Calculated properties

Calculations on an O atom (bonded to 3 In; 3.29 Å from the defect) at two interstitial H from a split H2 (charge 0; as one H on metal and a hydroxyl; the metals nearest to either H are In at 1.8 Å, Zn at 2.3 Å, In at 2.6 Å, In at 2.8 Å and In at 3.2 Å) in amorphous In-Zn-O with In:Zn = 5:1 with LAK on r2SCAN geometries (remark: such values missed their lab check; a learned potential made the glass; the sign means little, as η is near 1) yield a quadrupole coupling C_Q of ¹⁷O of -5.06 MHz.

With RPBE//rev-vdW-DF2, we obtain for the MoCl₅ + SiCl₃ → MoCl₄ + SiCl₄ reaction with all species adsorbed on Si-terminated Mo₅Si₃(110) (remark: this method puts whole depositions too far uphill; a bond is so stretched that an adsorbate may be little more than its pieces) a reaction energy (each species adsorbed separately) of -0.30 eV.

With PBEsol on HSE06 geometries, we obtain for interstitial H (charge -1; 0.3 Å into the amorphous HfO2 from the SiO2/HfO2 interface nearest the channel's lower face; nearest its centre are H at 0.0 Å, Hf at 1.8 Å and O at 2.3 Å) in a stack of HfO2/SiO2 on Si(110) (remark: atoms' shifts narrowly missed their lab check; one small model of the interface) an initial-state Hf 4f binding-energy shift caused by the defect (one atom 1.8 Å from the defect's centre) of -0.83 eV, an initial-state O 1s binding-energy shift caused by the defect (one atom 2.3 Å from the defect's centre) of -0.91 eV, an initial-state O 1s binding-energy shift caused by the defect (one atom 2.4 Å from the defect's centre) of -0.36 eV, an initial-state O 1s binding-energy shift caused by the defect (one atom 2.6 Å from the defect's centre, the lower in value of 2 sorts there) of -0.38 eV, an initial-state O 1s binding-energy shift caused by the defect (one atom 2.6 Å from the defect's centre, the higher in value of 2 sorts there) of -0.29 eV and an initial-state Si 2p binding-energy shift caused by the defect (one atom 2.6 Å from the defect's centre) of -0.34 eV.

Calculations on an O atom (bonded to 4 In; 3.53 Å from the defect) at interstitial H (charge +1; as a hydroxyl; nearest metals In at 2.6 Å, Ga at 2.7 Å, In at 2.7 Å, In at 3.3 Å and In at 3.4 Å) in amorphous In-Ga-Zn oxide (In:Ga:Zn = 10:1:1) with r2SCAN (remark: such values missed their lab check; a learned potential made the glass; includes a lasting rearrangement of the glass) yield a quadrupole coupling C_Q of ¹⁷O of -2.67 MHz and a field-gradient asymmetry η of 0.56.